Ba2NbN3 (space group C2/c, no. 15)
functional: r²SCAN shifted to the HSE06 gap
RI (long-wavelength limit): 2.42
electronic contribution to the dielectric constant: 5.88
refractive index at 589 nm: 2.58
static electronic birefringence: 0.077
birefringence (λ = 589 nm): 0.085
Abbe's number: 11